Computed values

Task: estimate the r2SCAN result for RbMg2Sb2 in I4/mmm.
Answer: width of the transparency window above the lowest plasmon 0.00 eV, width of the spectral range with hyperbolic behavior 0.00 eV, metric chroma (C*) 6, color coordinate L* 59, CIE a* 6 and b* (yellowness/blueness) -2

Task: estimate the r²SCAN+rVV10 result for Cu5K2P3 in R3m, no. 160.
Answer: width of the transparency window above the lowest plasmon 0.00 eV, width of the spectral range with hyperbolic behavior 1.28 eV, metric chroma (C*) 20, color coordinate L* 60, CIE a* 10 and b* (yellowness/blueness) -17

Task: estimate the r²SCAN+rVV10 result for Bi2SrLi2 in P4/nmm, no. 129.
Answer: width of the transparency window above the lowest plasmon 0.15 eV, width of the spectral range with hyperbolic behavior 1.56 eV, metric chroma (C*) 27, color coordinate L* 57, CIE a* 24 and b* (yellowness/blueness) -13

Task: estimate the r²SCAN+rVV10 result for SnAgBa in P63/mmc, no. 194.
Answer: width of the transparency window above the lowest plasmon 0.00 eV, width of the spectral range with hyperbolic behavior 0.06 eV, metric chroma (C*) 36, color coordinate L* 81, CIE a* -8 and b* (yellowness/blueness) 35

Q: What does r2SCAN give for AuRb2 in Fm-3m, no. 225?
A: The width of the transparency window above the lowest plasmon is 0.77 eV, the width of the spectral range with hyperbolic behavior is 0.00 eV, the metric chroma (C*) is 87, the color coordinate L* is 77, the CIE a* is -17 and the b* (yellowness/blueness) is 85.

Task: estimate the r2SCAN result for YLiSe in R-3m, no. 166.
Answer: width of the transparency window above the lowest plasmon 0.32 eV, width of the spectral range with hyperbolic behavior 0.14 eV, metric chroma (C*) 4, color coordinate L* 64, CIE a* 1 and b* (yellowness/blueness) 4

Task: estimate the r²SCAN+rVV10 result for CdHg3Se in P4/nmm, no. 129.
Answer: width of the transparency window above the lowest plasmon 0.00 eV, width of the spectral range with hyperbolic behavior 0.00 eV, metric chroma (C*) 9, color coordinate L* 71, CIE a* -6 and b* (yellowness/blueness) -7

Task: estimate the r2SCAN result for LiTiO2 in I41/amd.
Answer: width of the transparency window above the lowest plasmon 2.32 eV, width of the spectral range with hyperbolic behavior 0.61 eV, metric chroma (C*) 63, color coordinate L* 78, CIE a* 3 and b* (yellowness/blueness) 63

Task: estimate the r²SCAN+rVV10 result for AcTe2S in Cmcm, no. 63.
Answer: width of the transparency window above the lowest plasmon 0.00 eV, width of the spectral range with hyperbolic behavior 2.70 eV, metric chroma (C*) 12, color coordinate L* 82, CIE a* -3 and b* (yellowness/blueness) 12

Task: estimate the r2SCAN result for Cs4Br3F2 in P-1.
Answer: width of the transparency window above the lowest plasmon 4.46 eV, width of the spectral range with hyperbolic behavior 1.48 eV, metric chroma (C*) 17, color coordinate L* 48, CIE a* 9 and b* (yellowness/blueness) 14

Q: What does r2SCAN give for NaSnS2 in R-3m?
A: The width of the transparency window above the lowest plasmon is 1.04 eV, the width of the spectral range with hyperbolic behavior is 0.37 eV, the metric chroma (C*) is 9, the color coordinate L* is 56, the CIE a* is -3 and the b* (yellowness/blueness) is -8.

Task: estimate the r²SCAN+rVV10 result for Cu4TlTe4 in C2/m, no. 12.
Answer: width of the transparency window above the lowest plasmon 0.00 eV, width of the spectral range with hyperbolic behavior 0.67 eV, metric chroma (C*) 22, color coordinate L* 52, CIE a* 14 and b* (yellowness/blueness) -17

Q: What does r²SCAN+rVV10 give for In2CaNaSe4 in I-4m2, no. 119?
A: The width of the transparency window above the lowest plasmon is 0.38 eV, the width of the spectral range with hyperbolic behavior is 0.28 eV, the metric chroma (C*) is 7, the color coordinate L* is 59, the CIE a* is -2 and the b* (yellowness/blueness) is -7.

Q: What does r²SCAN+rVV10 give for BaPoI in P4/nmm, no. 129?
A: The width of the transparency window above the lowest plasmon is 1.03 eV, the width of the spectral range with hyperbolic behavior is 2.03 eV, the metric chroma (C*) is 58, the color coordinate L* is 73, the CIE a* is 8 and the b* (yellowness/blueness) is 58.

Task: estimate the r2SCAN result for Ti7Hf3Sc2N12 in P-3m1, no. 164.
Answer: width of the transparency window above the lowest plasmon 0.00 eV, width of the spectral range with hyperbolic behavior 0.00 eV, metric chroma (C*) 63, color coordinate L* 88, CIE a* -7 and b* (yellowness/blueness) 62

Task: estimate the r2SCAN result for Nb3N4 in Pm-3m, no. 221.
Answer: width of the transparency window above the lowest plasmon 0.00 eV, width of the spectral range with hyperbolic behavior 0.00 eV, metric chroma (C*) 17, color coordinate L* 78, CIE a* -15 and b* (yellowness/blueness) 8